Computed values

1. KAgSn3 (I4mm): DFT-r2SCAN net magnetic moment μ 0.00 μB/atom
2. Li2ThPd5 (I4/mmm): DFT-r2SCAN net magnetic moment μ 0.00 μB/atom
3. LaGeBi (Cmcm): vdW-DF-cx net magnetic moment μ 0.00 μB/atom
4. BaGa2SiS6 (P1): r2SCANh net magnetic moment μ 0.00 μB/atom